Simulation summary

1. PbVAlO4 in Cmce, No. 64: DFT (r2SCAN) largest spin moment on one atom 1.840 μB
2. WMo3S3Se5 in P3m1, No. 156, (0001)-plane biaxial strain: -2.4%: DFT (PBEsol) (remark: doubtful: the gap is so narrow that the bands may be inverted) mean electron effective mass 0.56 m_e
3. AuAg3In2 in P-6m2, No. 187, (0001)-plane biaxial strain: +3.6%: DFT (LDA) density of states within about 0.2 eV of the Fermi level 0.238 states/eV per atom
4. Cd5Pb3Te8 in Cm, No. 8: PBE+D3(BJ) hole mass (harmonic mean over directions) 0.799 m_e
5. TiBi2AlO6 in R-3, No. 148, +2.4% equibiaxial strain in (0001), other strain components zero: DFT (PBEsol) density of states within about 0.2 eV of the Fermi level 0.296 states/eV per atom, energy relative to the unstrained cell 16.39 meV/atom, mean in-plane stress, positive in tension 9.003 GPa
6. wurtzite ZnO in P63mc: HSE06@PBE calculated band gap 2.45 eV; vs lab value: band gap = 3.3 eV (adamantine, 300 K)
7. Ba2Nb2O7 in Cmc21, No. 36: DFT (PBE) calculated band gap 2.67 eV
8. TiGeSi in C2/c, No. 15, (001)-plane biaxial strain: -1.6%: PET-MAD-S 1.6 (machine-learned potential) energy relative to the unstrained cell 5.407 meV/atom, mean in-plane stress, positive in tension -3.856 GPa
9. Ta2CGe in R-3m, No. 166: DFT (PBEsol) (remark: doubtful) lattice constant c 19.85 Å
10. B2 ScAl in Pm-3m, No. 221: DFT (PBEsol) density 3.189 g/cm³, mean distance to the nearest neighbour 2.898 Å, lattice constant a 3.346 Å, mean distance from the Al site to its 8 nearest neighbours 2.898 Å; vs lab value: a = 3.45 Å (CsCl type, 298 K)
11. β-GeBr4, (001)-plane biaxial strain: +4.5%: HSE06@PBE calculated band gap 4.18 eV
12. InAl2N3 in Cc, -0.75% biaxial strain in the (010) plane: DFT (PBEsol) calculated smallest direct gap 2.059 eV
13. Cr2I2ClBr3, 2D sheet, +1% in-plane biaxial strain: SCAN (remark: doubtful) electron affinity 4.83 eV
14. Ba3VP3 in P21/c, No. 14: DFT (PBE) largest spin moment on one atom 0.250 μB
15. S in P3121: PET-OMat-S (machine-learned potential) shear modulus (Hill average) 3.81 GPa, Young's modulus (Hill average) 9.32 GPa, elastic constant C11 2.64 GPa, elastic constant C12 0.07 GPa, elastic constant C13 0.00 GPa, elastic constant C33 83.22 GPa; vs lab value: S (Fddd): Young's modulus = 19.4 GPa; S (amorphous, glassy): shear modulus = 2.1 GPa (273 K)
16. N-phase NaNbO3, (0001)-plane biaxial strain: +2.4%: PET-OMat-S (machine-learned potential) energy relative to the unstrained cell 9.142 meV/atom, mean in-plane stress, positive in tension 4.505 GPa
17. SrCo2O3 in Cmmm: DFT (PBE) density of states within about 0.2 eV of the Fermi level 0.898 states/eV per atom, spin polarisation near the Fermi level -70.81 %, largest spin moment on one atom 1.507 μB
18. HfTi3Si4 in Pm, +1.2% biaxial strain in the (001) plane: DFT (PBE) volume 15.7 Å³/atom
19. Ni2Cu3Al2 in R3m, No. 160: DFT (PBE) (remark: doubtful: it includes the strain energy of another functional's geometry) formation energy -0.12 eV/atom
20. ScB5N6 in R32, No. 155: PBE+D3(BJ) lattice constant a 4.624 Å, lattice constant c 18.47 Å, density 2.667 g/cm³, mean distance to the nearest neighbour 1.508 Å, shortest distance from N to its first shell of neighbours 1.383 Å, longest distance from N to its first shell of neighbours 1.543 Å
21. Al5NP2As2 in R3m, No. 160: PET-OMAD-S (machine-learned potential) lowest optical phonon at the zone centre (negative if imaginary) 51.92 cm⁻¹
22. Ga2AlN3 in Cm, No. 8, (100)-plane biaxial strain: +3%: MACE-MPA-0 (machine-learned potential) volume 11.8 Å³/atom
23. NbW in Cmmm, No. 65: SevenNet-0 (machine-learned potential) bulk modulus 248 GPa
24. BaSrHf2O6 in R3m: r2SCAN0 calculated smallest direct gap 6.381 eV